DFT results

Crystal & System & Theory & Remark & Gibbs energy of reaction at 25 °C [kJ/mol] \\
\hline
the aqueous reaction Si(CH3)3(OSiF3) + H2O → Si(OH)(CH3)3 + SiF3(OH) & undissociated molecules at 1 mol/L in pure water, no explicit solvent & ωB97M-V/C-PCM//B3LYP-D4 & checked against only a few measurements & 12.1 \\